Calculated properties

| crystal | space group | case | functional | remark | isotropic ⁹¹Zr HFCC [MHz] |
|---|---|---|---|---|---|
| monoclinic zirconium(IV) oxide | - | carbon–titanium defect pair (C_O–Ti_Zr), charge -1, spin 1/2, on the O site with 4 Zr at a mean 2.21 Å, about C1 symmetry, nucleus: Zr with 6 O at 2.04 to 2.32 Å and 1 C at 2.26 Å, 2.26 Å from the atom with the most spin | DD-PBE0 on HSE06 geometries | hardly checked against measurements for such a metal; this charge is never the stable one; the isotropic part is numerically unsure by about 3 MHz; the isotropic part lacks core polarization | -24.4 |
| ordered Hf0.5Zr0.5O2 | Pc | tungsten–vacancy defect pair (W_Hf–v_O), polar orthorhombic phase, Hf and Zr in alternate (001) planes, charge 0, spin 1, on the O site with 2 Hf and 2 Zr at a mean 2.19 Å, about C1 symmetry, nucleus: Zr with 7 O at 2.04 to 2.29 Å, 3.46 Å from the atom with the most spin | DD-PBE0 on HSE06 geometries | hardly checked against measurements for such a metal; the isotropic part is numerically unsure by about 3 MHz; the isotropic part lacks core polarization | -5.62 |